MoP [P-6m2], -3% biaxial strain in the (11-20) plane | LDA | N(E) within ~0.2 eV of E_F 0.397 states/eV per atom | mean carrier speed at the Fermi energy 6.142 10⁵ m/s | strain energy per atom 40.45 meV atom⁻¹ | average in-plane normal stress (+ tensile, − compressive) -15.57 GPa
monoclinic Ga2Al2N3P [Cm, monoclinic] | SOGGA | N(E) within ~0.2 eV of E_F 0.041 states/eV per atom
SrMg2Zn2 [C2/m] | LDA | N(E) within ~0.2 eV of E_F 0.627 states/eV per atom
cubic HfRhCuSn [F-43m, cubic] | LDA | N(E) within ~0.2 eV of E_F 0.291 states/eV per atom | mean carrier speed at the Fermi energy 2.899 10⁵ m/s